Computed values

Within harmonic transition-state theory on rev-vdW-DF2, the dissociation of adsorbed CH2C(O)CHCO into adsorbed CHC(O)CHCO and H on Ru(10-11) (remark: this method missed its lab check on barriers) is found to have a log10 of the forward rate constant in s⁻¹ at 200 °C of 5.7, a log10 of the forward rate constant in s⁻¹ at 300 °C of 7.0, a log10 of the forward rate constant in s⁻¹ at 400 °C of 8.0 and a log10 of the reverse rate constant in s⁻¹ at 300 °C, per site at unit coverages of 6.7.
Within LAK on r2SCAN geometries, an O atom (neighbours Zn at 1.89 Å (which has 4 O), Ga at 1.97 Å (6 O), In at 2.19 Å (6 O), In at 2.34 Å (7 O); 2.52 Å from the defect) at interstitial H (charge 0; as H on metal; nearest metals Zn at 1.8 Å, Zn at 2.3 Å, In at 3.2 Å, Ga at 3.2 Å and In at 3.3 Å) in InGaZnO4 (amorphous) (remark: a learned potential made the glass; the structure isn't a minimum in HSE06; this form is never the stable one in HSE06) is found to have a local s spin magnetization inside the PAW sphere of 0.004 electrons and an on-site p spin magnetisation within the PAW radius of 0.105 electrons.
W_Zr defect in a free-standing 1T-ZrSe2 monolayer was studied in HSE06 (remark: such values missed their lab check), where its (−/0) defect level above the top of the valence band equals 0.67 eV, its (−/0) defect level below the bottom of the conduction band equals 0.53 eV and its ε(0/-1) vs. vacuum equals -5.50 eV.
Within ωB97X-D3(BJ), gaseous [(LiBr)2]⁺ (doublet, cation of: lithium bromide dimer) is found to have a Hirshfeld net atomic charge on each lithium of 0.57 e, a Hirshfeld net atomic charge on each bromine of -0.07 e, a Hirshfeld spin population per Li atom of 0.01 and a Hirshfeld spin population per Br atom of 0.49.
An O atom (bonded to 2 Si at 1.61 to 1.63 Å with an angle of 148°; 1.3 Å into the amorphous SiO2 from the interface at the N face (000-1) of GaN) in a stack of SiO2 on the polar faces of GaN was studied in HSE06 (remark: one small model of the interface), where its IAO partial charge on O in the ground state equals -0.90 e.
Within ωB97M-V//r2SCAN+rVV10, C2H2/Si(100)-(2×1)-H (one H bonded to each dimer atom) (molecular adsorbate, areal density 0.85 nm⁻²) (remark: not checked against measurements; at best metastable, as a reacted form is lower in r2SCAN+rVV10) is found to have an energy of adsorption, negative when adsorption is favorable of -0.16 eV.
Within RPBE//r2SCAN+rVV10, the etch step *OH + *OH → *O + H2O(g) (H2O forming from OH and a neighbouring OH; once the site has reacted with 2 HBr) on clean MgO(100) (1.41 nm² supercell) (remark: not checked against measurements; may include halogens' moves to other cations; other bonds change too; the initial surface may have a lower form) is found to have a reaction energy (to the separated products, at the best site found) of 1.19 eV.
SiHOC(CH3)(CHC(CH3)(O))* → SiOC(CH3)(CHC(CH3)(O))* + H* on Co/Si-terminated CoSi(100) was studied in harmonic transition-state theory on rev-vdW-DF2 (remark: this method missed its lab check on barriers), where its log10 of the forward rate constant in s⁻¹ at 200 °C equals 9.6, its log10 of the forward rate constant in s⁻¹ at 300 °C equals 10.3, its log10 of the forward rate constant in s⁻¹ at 400 °C equals 10.8 and its log10 of the reverse rate constant in s⁻¹ at 300 °C, per site at unit coverages equals 12.1.